Relaxed structures from a DFT study of C on Sb's site at the Al core of the 30° Shockley partial in AlSb (F-43m)

They can include metastable forms and reference structures, such as a clean host or a free molecule. Learned potentials proposed many of the starting structures, and made any amorphous part.

The defect in the dipole's cell (Al288CSb287, charge +1), relaxed in r2SCAN:
576
Lattice="23.3494 -21.4254 1.0394 22.1577 21.4254 -0.9375 0 0 17.4789" pbc="T T T"
Sb 13.609 10.267 -0.398
Al 31.301 11.122 -0.343
Al 16.139 11.184 -0.279
Sb 16.155 13.882 -0.273
Sb 18.726 6.695 -0.208
Sb 26.311 6.669 -0.174
Al 21.257 7.569 -0.172
Al 28.823 7.558 -0.231
Sb 21.226 10.243 -0.19
Sb 28.791 10.227 -0.243
Al 23.752 11.125 -0.185
Al 18.712 14.713 -0.168
Al 26.272 14.688 -0.184
Sb 23.872 3.106 -0.083
Al 18.799 4.021 -0.133
Al 26.383 3.997 -0.106
Sb 23.753 13.8 -0.15
Sb 18.785 17.386 -0.076
Sb 26.296 17.363 -0.103
Al 21.318 18.29 -0.051
Al 24.02 0.435 0.049
Sb 14.119 -0.488 0.138
Al 16.575 0.46 0.053
Al 14.144 -3.171 0.298
Al 29.275 -3.129 0.276
Sb 31.909 -7.57 0.435
Al 11.688 -6.873 0.494
Al 34.44 -6.631 0.544
Sb 11.714 -4.242 0.504
Sb 34.47 -3.935 0.453
Sb 9.141 -7.646 0.633
Al 6.642 -3.156 0.766
Al 37.024 -3.049 0.906
Sb 6.687 -0.461 0.924
Al 4.235 0.482 1.033
Sb 37.16 -0.376 1.145
Sb 44.805 -0.448 1.121
Al 42.281 0.459 1.16
Sb 4.602 3.138 1.314
Al 7.172 4.007 1.393
Al 37.59 4.018 1.526
Sb 7.234 6.687 1.495
Sb 37.628 6.693 1.622
Al 9.786 7.545 1.705
Sb 12.438 3.076 1.827
Sb 35.075 3.232 1.802
Al 32.594 7.597 1.786
Sb 32.576 10.26 1.817
Al 12.341 11.169 1.77
Sb 14.907 6.692 1.871
Sb 30.098 6.674 1.939
Sb 17.416 10.277 1.922
Sb 10.43 -0.672 1.998
Al 14.966 4.012 1.956
Al 30.159 4.001 2.015
Sb 22.525 6.676 2.022
Al 17.44 7.593 1.957
Al 25.046 7.559 2.012
Sb 25.011 10.232 1.997
Al 19.957 11.139 1.989
Al 27.53 11.116 1.951
Sb 19.968 13.816 2.02
Sb 27.52 13.786 1.985
Al 22.498 14.704 2.041
Sb 20.076 3.123 2.077
Sb 27.658 3.102 2.078
Al 22.6 4.003 2.091
Sb 22.551 17.381 2.129
Al 25.076 18.282 2.108
Sb 25.32 -0.461 2.233
Sb 32.741 -0.474 2.182
Al 27.832 0.433 2.203
Al 22.899 -17.398 2.338
Sb 17.741 -0.446 2.297
Al 12.817 0.447 2.254
Al 20.25 0.453 2.253
Sb 20.369 -18.299 2.363
Sb 22.982 -14.723 2.431
Al 25.512 -13.831 2.446
Sb 22.933 -4.015 2.382
Al 17.883 -3.12 2.407
Al 25.455 -3.132 2.392
Al 17.97 -13.818 2.485
Sb 25.542 -11.153 2.482
Sb 17.978 -11.146 2.523
Al 20.494 -10.254 2.478
Al 28.075 -10.269 2.533
Sb 20.473 -7.579 2.464
Sb 28.069 -7.591 2.508
Al 15.425 -6.707 2.547
Al 22.993 -6.69 2.451
Sb 15.382 -4.031 2.498
Sb 30.563 -4.025 2.501
Al 30.601 -6.702 2.594
Al 10.4 -3.288 2.616
Al 33.089 -3.103 2.56
Al 35.078 0.681 2.572
Sb 33.163 -11.184 2.696
Al 12.938 -10.289 2.671
Sb 12.925 -7.628 2.707
Sb 35.714 -7.56 2.757
Al 7.876 -6.763 2.833
Sb 7.885 -4.098 2.9
Al 38.257 -6.685 2.974
Al 8.144 0.451 3.001
Sb 38.313 -4.006 3.068
Al 40.876 -3.143 3.155
Sb 3.041 -0.459 3.214
Al 0.54 0.458 3.258
Sb 41.106 -0.471 3.358
Al 38.614 0.419 3.371
Sb 8.494 3.077 3.564
Sb 38.793 3.103 3.703
Al 36.382 7.586 3.831
Al 11.073 3.909 3.946
Sb 11.07 6.614 3.92
Al 33.867 4.178 3.985
Sb 33.838 6.812 3.981
Al 13.605 7.555 4.035
Sb 13.609 10.251 3.98
Al 31.313 11.13 4.023
Al 28.834 7.566 4.129
Sb 28.8 10.237 4.123
Al 16.146 11.148 4.11
Sb 16.166 13.831 4.135
Sb 16.256 3.121 4.184
Sb 31.429 3.106 4.186
Al 18.789 4.019 4.241
Sb 18.715 6.699 4.164
Sb 26.322 6.67 4.192
Al 21.251 7.57 4.199
Sb 21.223 10.247 4.179
Al 23.751 11.132 4.184
Sb 23.757 13.811 4.218
Al 18.708 14.702 4.212
Al 26.281 14.699 4.185
Sb 23.88 3.109 4.284
Al 26.39 3.997 4.256
Sb 18.764 17.378 4.304
Sb 26.332 17.379 4.266
Al 21.3 18.281 4.329
Sb 29.034 -0.466 4.44
Sb 21.551 -0.45 4.428
Al 24.058 0.439 4.413
Al 31.527 0.417 4.382
Al 16.415 0.455 4.45
Sb 24.146 -18.294 4.519
Al 26.687 -17.392 4.543
Al 19.138 -17.399 4.571
Sb 26.773 -14.715 4.636
Al 21.73 -13.825 4.625
Sb 24.259 -7.582 4.646
Sb 19.157 -4.018 4.588
Sb 26.733 -4.027 4.601
Al 21.667 -3.123 4.559
Al 29.257 -3.131 4.648
Sb 13.884 -0.467 4.563
Sb 19.211 -14.722 4.657
Al 29.314 -13.831 4.709
Sb 21.75 -11.148 4.661
Sb 29.355 -11.147 4.732
Al 16.726 -10.26 4.72
Al 24.274 -10.258 4.663
Sb 16.703 -7.59 4.714
Al 19.215 -6.692 4.652
Al 26.788 -6.702 4.679
Al 14.103 -3.139 4.673
Sb 14.224 -11.18 4.811
Sb 31.915 -7.564 4.801
Sb 34.482 -3.913 4.805
Al 31.896 -10.26 4.856
Al 11.631 -6.701 4.875
Al 34.448 -6.621 4.905
Sb 11.595 -4.003 4.889
Sb 9.135 -7.626 5.002
Al 6.703 -3.162 5.133
Sb 6.938 -0.475 5.24
Al 35.131 0.706 5.207
Al 37.062 -3.097 5.259
Al 4.397 0.451 5.372
Sb 44.803 -0.462 5.536
Al 42.315 0.458 5.591
Sb 37.452 -0.465 5.655
Sb 4.62 3.123 5.675
Al 7.182 3.997 5.743
Al 37.612 4.08 5.919
Sb 7.241 6.68 5.853
Sb 37.639 6.737 6.006
Sb 35.125 3.227 6.103
Al 9.789 7.545 6.068
Al 12.339 11.175 6.139
Sb 12.399 3.05 6.221
Al 32.581 7.636 6.186
Sb 32.572 10.288 6.205
Al 14.945 3.988 6.337
Al 30.147 4.013 6.344
Sb 14.896 6.674 6.25
Sb 30.093 6.685 6.31
Al 17.431 7.582 6.339
Sb 17.413 10.268 6.317
Al 27.531 11.109 6.32
Sb 20.084 3.123 6.441
Sb 22.529 6.675 6.388
Al 25.051 7.556 6.377
Sb 25.012 10.229 6.363
Al 19.954 11.136 6.363
Sb 19.969 13.814 6.399
Sb 27.515 13.778 6.357
Al 22.499 14.704 6.413
Sb 32.994 -0.39 6.52
Sb 27.65 3.107 6.452
Al 22.607 4.002 6.458
Sb 22.553 17.382 6.499
Al 25.078 18.288 6.468
Sb 17.771 -0.452 6.6
Sb 25.293 -0.461 6.635
Al 27.794 0.437 6.612
Al 20.273 0.453 6.588
Sb 20.376 -18.293 6.746
Al 22.902 -17.391 6.719
Sb 22.984 -14.715 6.804
Al 25.511 -13.818 6.82
Sb 20.474 -7.574 6.843
Al 22.994 -6.688 6.828
Sb 15.385 -4.039 6.838
Sb 22.933 -4.014 6.761
Al 17.886 -3.125 6.761
Al 25.455 -3.132 6.77
Al 12.666 0.43 6.805
Al 17.988 -13.803 6.859
Sb 17.984 -11.134 6.9
Sb 25.547 -11.14 6.852
Al 28.081 -10.256 6.906
Al 20.5 -10.247 6.853
Sb 28.083 -7.574 6.877
Al 15.433 -6.714 6.901
Sb 30.594 -3.994 6.86
Al 33.122 -3.05 6.913
Al 12.949 -10.308 6.999
Sb 12.933 -7.644 6.999
Al 30.619 -6.68 6.959
Sb 33.164 -11.182 7.064
Sb 35.71 -7.552 7.126
Al 7.872 -6.78 7.216
Al 10.374 -3.283 7.189
Sb 7.865 -4.116 7.306
Al 38.257 -6.694 7.363
Sb 38.304 -4.014 7.466
Al 40.869 -3.147 7.546
Sb 3.071 -0.45 7.536
Al 7.991 0.482 7.549
Al 0.558 0.457 7.631
Sb 10.364 -0.664 7.802
Sb 41.104 -0.475 7.792
Al 38.636 0.465 7.904
Sb 8.457 3.111 7.951
Sb 38.8 3.136 8.097
Al 36.386 7.603 8.217
Al 11.052 3.93 8.326
Al 33.854 4.1 8.28
Sb 11.063 6.632 8.294
Sb 33.862 6.754 8.338
Al 13.602 7.569 8.407
Sb 13.609 10.269 8.352
Al 31.304 11.119 8.413
Sb 16.277 3.118 8.55
Sb 31.401 3.142 8.544
Sb 18.726 6.696 8.533
Al 28.827 7.556 8.504
Sb 21.227 10.243 8.548
Sb 28.793 10.225 8.497
Al 16.141 11.179 8.497
Sb 16.156 13.876 8.545
Al 18.8 4.021 8.606
Al 26.388 3.997 8.631
Sb 26.314 6.668 8.567
Al 21.258 7.569 8.566
Al 23.753 11.125 8.552
Sb 23.753 13.8 8.587
Al 18.711 14.712 8.589
Al 26.272 14.687 8.554
Sb 26.296 17.362 8.635
Al 31.634 0.486 8.661
Sb 23.876 3.107 8.659
Sb 18.775 17.388 8.687
Al 21.313 18.29 8.706
Sb 29.135 -0.454 8.785
Sb 21.51 -0.446 8.814
Al 24.028 0.437 8.807
Al 16.575 0.46 8.791
Sb 24.151 -18.294 8.895
Al 26.695 -17.394 8.906
Al 21.654 -3.119 8.931
Sb 14.119 -0.489 8.876
Al 19.156 -17.393 8.96
Sb 19.218 -14.717 9.034
Sb 26.776 -14.716 8.999
Al 21.737 -13.82 9
Sb 21.759 -11.143 9.034
Al 24.283 -10.252 9.036
Sb 24.273 -7.574 9.017
Al 19.202 -6.687 9.025
Al 26.803 -6.69 9.049
Sb 19.14 -4.011 8.961
Sb 26.757 -4.012 8.971
Al 14.144 -3.172 9.037
Al 29.29 -3.125 9.015
Al 29.32 -13.838 9.074
Sb 29.358 -11.151 9.101
Al 16.717 -10.256 9.094
Sb 16.687 -7.583 9.09
Sb 14.204 -11.152 9.192
Al 31.897 -10.258 9.224
Sb 31.913 -7.561 9.172
Al 11.689 -6.875 9.231
Sb 11.714 -4.243 9.241
Sb 34.462 -3.912 9.179
Al 34.444 -6.617 9.278
Sb 9.142 -7.648 9.38
Al 6.642 -3.157 9.504
Al 37.028 -3.118 9.661
Sb 6.686 -0.462 9.663
Al 4.235 0.484 9.775
Sb 44.803 -0.451 9.936
Al 42.276 0.449 10.033
Sb 37.367 -0.47 10.129
Sb 4.603 3.141 10.053
Al 7.173 4.013 10.131
Sb 7.238 6.695 10.235
Al 37.651 4.04 10.349
Al 35.081 0.711 10.392
Sb 37.641 6.708 10.387
Al 9.789 7.558 10.446
Sb 35.1 3.309 10.492
Al 12.345 11.198 10.513
Sb 12.439 3.075 10.566
Sb 14.909 6.69 10.612
Al 32.605 7.582 10.56
Sb 32.582 10.248 10.577
Sb 10.43 -0.672 10.729
Al 14.967 4.011 10.696
Al 30.152 4.014 10.742
Sb 30.1 6.682 10.686
Al 17.443 7.585 10.703
Al 25.046 7.56 10.749
Sb 25.012 10.232 10.734
Sb 17.423 10.266 10.68
Al 19.962 11.135 10.731
Al 27.53 11.114 10.69
Sb 27.521 13.784 10.722
Sb 20.077 3.121 10.815
Sb 27.66 3.103 10.824
Al 22.599 4.003 10.829
Sb 22.525 6.676 10.76
Sb 19.977 13.81 10.766
Al 22.506 14.697 10.783
Al 25.082 18.279 10.848
Sb 22.559 17.373 10.871
Sb 25.349 -0.455 10.99
Sb 32.819 -0.451 10.958
Sb 17.737 -0.447 11.036
Al 12.817 0.447 10.992
Al 27.872 0.436 10.973
Al 20.245 0.452 10.992
Sb 20.37 -18.302 11.139
Al 22.902 -17.397 11.099
Sb 22.94 -4.01 11.123
Al 17.881 -3.121 11.146
Al 25.464 -3.128 11.135
Sb 22.985 -14.72 11.178
Al 17.987 -13.812 11.238
Al 25.516 -13.824 11.191
Sb 25.55 -11.144 11.224
Al 20.499 -10.25 11.221
Sb 20.477 -7.575 11.206
Sb 28.088 -7.573 11.249
Al 22.998 -6.686 11.193
Sb 15.38 -4.033 11.237
Sb 30.6 -3.996 11.242
Sb 17.982 -11.142 11.267
Al 28.085 -10.255 11.276
Al 15.424 -6.709 11.286
Al 30.624 -6.679 11.336
Al 33.15 -3.106 11.344
Sb 33.17 -11.166 11.437
Al 12.941 -10.294 11.403
Sb 12.924 -7.632 11.443
Al 10.4 -3.287 11.352
Sb 35.721 -7.519 11.501
Al 7.876 -6.763 11.575
Sb 7.886 -4.098 11.639
Al 8.151 0.455 11.735
Al 38.241 -6.591 11.772
Sb 38.262 -3.875 11.936
Al 40.854 -3.124 11.912
Sb 3.066 -0.463 11.967
Al 0.573 0.457 12.028
Sb 40.91 -0.447 12.2
Sb 8.498 3.081 12.299
Sb 38.749 3.025 12.545
Al 36.383 7.599 12.582
Al 38.325 0.303 12.747
Al 11.076 3.913 12.683
Sb 11.074 6.62 12.658
Sb 33.87 6.72 12.739
Sb 13.61 10.262 12.716
Al 33.868 4.06 12.759
Al 13.607 7.563 12.773
Al 31.314 11.128 12.771
Sb 16.256 3.118 12.922
Sb 31.404 3.127 12.94
Sb 18.72 6.688 12.904
Sb 26.318 6.673 12.932
Al 21.253 7.566 12.938
Al 28.829 7.569 12.873
Sb 21.229 10.241 12.919
Sb 28.798 10.238 12.865
Al 23.755 11.128 12.924
Al 16.144 11.163 12.851
Sb 16.168 13.854 12.881
Al 26.287 14.695 12.924
Sb 23.878 3.109 13.023
Al 18.79 4.011 12.98
Al 26.386 4.002 12.998
Sb 23.765 13.805 12.957
Al 18.716 14.708 12.951
Sb 18.77 17.379 13.04
Sb 26.34 17.375 13.003
Al 21.306 18.273 13.067
Sb 21.548 -0.451 13.165
Sb 29.142 -0.458 13.2
Al 24.055 0.44 13.151
Al 16.41 0.453 13.188
Al 31.648 0.478 13.185
Sb 24.162 -18.291 13.269
Al 26.7 -17.382 13.286
Sb 19.155 -4.019 13.327
Sb 26.749 -4.016 13.341
Al 21.666 -3.123 13.298
Sb 13.879 -0.469 13.302
Al 19.11 -17.444 13.351
Sb 19.196 -14.753 13.411
Sb 26.784 -14.704 13.378
Al 21.717 -13.838 13.37
Al 29.326 -13.812 13.449
Sb 21.747 -11.156 13.403
Al 24.274 -10.259 13.403
Sb 24.265 -7.579 13.386
Al 19.212 -6.692 13.392
Al 26.797 -6.695 13.418
Al 14.1 -3.14 13.411
Al 29.282 -3.132 13.393
Sb 29.376 -11.123 13.472
Al 16.723 -10.262 13.462
Sb 16.7 -7.591 13.454
Sb 31.961 -7.506 13.542
Sb 14.215 -11.171 13.553
Al 31.919 -10.216 13.594
Al 11.628 -6.7 13.61
Al 34.503 -6.514 13.647
Sb 11.592 -4.002 13.626
Sb 34.619 -3.768 13.571
Sb 9.134 -7.628 13.745
Al 6.708 -3.16 13.871
Sb 6.963 -0.475 13.977
Al 37.15 -2.455 14.111
Al 4.43 0.453 14.109
Sb 44.795 -0.47 14.276
Al 42.293 0.429 14.335
C 37.334 -0.41 14.39
Sb 4.634 3.126 14.413
Al 7.192 4.004 14.48
Sb 7.249 6.688 14.591
Al 37.638 4.143 14.706
Al 35.61 0.457 14.773
Sb 37.626 6.783 14.765
Al 9.796 7.557 14.804
Sb 35.197 3.112 14.868
Al 32.595 7.595 14.93
Sb 32.577 10.257 14.939
Al 12.346 11.196 14.871
Sb 12.399 3.05 14.959
Sb 14.897 6.672 14.985
Sb 17.419 10.259 15.042
Al 14.945 3.986 15.075
Al 30.133 4.021 15.119
Sb 22.527 6.675 15.129
Sb 30.091 6.688 15.052
Al 17.433 7.575 15.073
Al 25.047 7.558 15.118
Sb 25.011 10.229 15.104
Al 19.959 11.132 15.099
Al 27.529 11.11 15.061
Sb 19.978 13.809 15.131
Sb 27.516 13.779 15.098
Al 22.507 14.698 15.15
Sb 20.082 3.121 15.181
Sb 27.643 3.104 15.19
Al 22.604 4.003 15.197
Sb 22.564 17.374 15.232
Al 25.087 18.285 15.203
Sb 17.765 -0.453 15.338
Sb 33.101 -0.431 15.331
Al 27.806 0.434 15.338
Al 20.267 0.451 15.324
Sb 25.301 -0.462 15.359
Sb 20.387 -18.321 15.499
Al 22.904 -17.392 15.46
Sb 22.982 -14.718 15.545
Sb 22.933 -4.014 15.497
Al 17.883 -3.126 15.499
Al 25.455 -3.132 15.505
Al 12.666 0.429 15.546
Al 17.987 -13.798 15.607
Al 25.51 -13.817 15.559
Sb 17.982 -11.131 15.641
Sb 25.548 -11.14 15.591
Al 28.083 -10.254 15.644
Al 20.499 -10.247 15.593
Sb 20.474 -7.574 15.581
Sb 28.089 -7.573 15.616
Al 15.429 -6.714 15.64
Al 22.994 -6.689 15.565
Sb 15.382 -4.04 15.577
Sb 30.599 -3.997 15.608
Al 12.94 -10.3 15.74
Sb 12.927 -7.638 15.737
Al 30.626 -6.681 15.699
Al 33.142 -3.105 15.669
Sb 33.172 -11.167 15.8
Sb 35.714 -7.524 15.858
Al 10.375 -3.282 15.93
Al 7.871 -6.774 15.954
Sb 7.865 -4.112 16.046
Al 38.231 -6.587 16.052
Al 38.314 0.258 16.134
Sb 38.28 -3.871 16.152
Al 40.87 -3.13 16.273
Sb 3.098 -0.454 16.26
Al 0.593 0.456 16.337
Al 7.998 0.484 16.292
Sb 10.367 -0.664 16.549
Sb 40.916 -0.454 16.451
Sb 8.46 3.113 16.691
Sb 38.754 2.976 16.784
Sb 11.065 6.633 17.03
Al 36.361 7.626 16.97
Al 11.054 3.931 17.065
Al 33.883 4.01 17.074
Sb 33.868 6.688 17.072
Al 13.603 7.568 17.14
Sb 16.276 3.118 17.289
Sb 31.4 3.121 17.284
Al 31.63 0.465 17.431
Sb 29.122 -0.461 17.503
Sb 21.504 -0.448 17.545
Sb 24.166 -18.296 17.625
Al 26.704 -17.393 17.641
Al 19.089 -17.444 17.675
Sb 26.779 -14.717 17.736
Al 21.715 -13.84 17.737
Sb 19.138 -4.012 17.698
Sb 26.746 -4.02 17.707
Al 21.652 -3.12 17.668
Sb 19.196 -14.754 17.769
Al 29.322 -13.841 17.811
Sb 21.748 -11.159 17.771
Sb 29.357 -11.155 17.838
Al 16.711 -10.255 17.834
Al 24.274 -10.262 17.773
Sb 16.684 -7.582 17.828
Sb 24.266 -7.583 17.754
Al 19.2 -6.687 17.763
Al 26.796 -6.698 17.785
Sb 14.191 -11.134 17.933
Al 31.896 -10.264 17.964
